Calculated properties

NiPtAu2 [P2/m] by LDA (remark: doubtful: it includes the strain energy of another functional's geometry) => excess enthalpy over a mechanical mixture of R-3m PtAu and R-3m NiAu -2.958 meV atom⁻¹